{"compound": "MgCu3S2Te2", "space_group": "C2", "method": "SevenNet-0 (machine-learned potential)", "bulk modulus [GPa]": 53}
{"compound": "CaMg2Cu2", "space_group": "C2/m, monoclinic", "method": "HSE06", "density of states within about 0.4 eV of the Fermi level [states/eV per atom]": 0.365}
{"compound": "FePd3Cu", "space_group": "Cmcm, orthorhombic", "method": "HSE06", "density of states within about 0.2 eV of the Fermi level [states/eV per atom]": 0.299, "spin polarisation near the Fermi level [%]": -30.95, "largest spin moment on one atom [μB]": 3.791}
{"compound": "Cs2PtP2", "space_group": "Cmcm", "system": "neutral P vacancy, 30-atom cell", "method": "r2SCAN", "mean outward shift of the defect site's first shell of neighbours [Å]": -0.347, "largest shift of a host atom [Å]": 1.073}
{"compound": "HgTe", "space_group": "F-43m", "system": "I substituting for Te, 1 in 16", "method": "r²SCAN+D3(BJ)-ATM", "calculated gap between filled and empty levels [eV]": 0.000}
{"compound": "(101)-oriented Y4ScS4 surface", "space_group": "I4/m, tetragonal", "system": "9.1 Å film", "method": "PBEsol", "surface energy [J/m2]": 1.22}
{"compound": "PuRh3", "space_group": "Pm-3m", "system": "(111) surface, 9.1 Å film", "method": "HSE06", "density of states within about 0.2 eV of the Fermi level [states/eV per atom]": 0.921}
{"compound": "Zr4MoIr3", "space_group": "I4/mmm, tetragonal", "system": "Ru substituting for Ir (site 2 of 2), 1 in 12", "method": "r²SCAN+rVV10", "density of states within about 0.4 eV of the Fermi level [states/eV per atom]": 0.426}
{"compound": "Sb4Te3SeBr4", "space_group": "P3m1", "method": "r²SCAN+D3(BJ)", "bulk modulus [GPa]": 23}
{"compound": "Ta3Nb2Au", "space_group": "Cmmm, orthorhombic", "method": "LDA", "remark": "doubtful: it includes the strain energy of another functional's geometry", "energy of mixing from Nb5Au and Ta5Au in the Cmmm structure [meV/atom]": -12.14}
{"compound": "(001)-oriented Au6AgIn3 surface", "space_group": "P21/m, monoclinic", "system": "10.1 Å film", "method": "r²SCAN+SOC", "work function [eV]": 4.32}
{"compound": "(100)-oriented SrRuSn3 surface", "space_group": "I4mm, tetragonal", "system": "9.6 Å film", "method": "r²SCAN+SOC", "work function [eV]": 3.89}
{"compound": "(11-20)-oriented NaAcPo2 surface", "space_group": "R-3m, rhombohedral", "system": "9.6 Å film", "method": "SCAN", "remark": "doubtful: it includes the strain energy of another functional's geometry", "surface energy [J/m2]": 0.53}
{"compound": "RhPdZnGa", "space_group": "P4mm", "system": "(110) surface, 8.6 Å film", "method": "HSE06", "remark": "doubtful: it includes the strain energy of another functional's geometry", "surface energy [J/m2]": 1.38}
{"compound": "(001)-oriented In2HfCl2Br4 surface", "space_group": "C2/m, monoclinic", "system": "11.9 Å film", "method": "vdW-DF-cx", "ionization energy [eV]": 6.56}
{"compound": "Ca4BiTe2I", "space_group": "I4/mmm, tetragonal", "system": "Si substituting for Bi, 1 in 4", "method": "PBEsol", "remark": "doubtful", "net spin moment of the cell [μB]": 0.246, "largest spin moment on one atom [μB]": 0.085}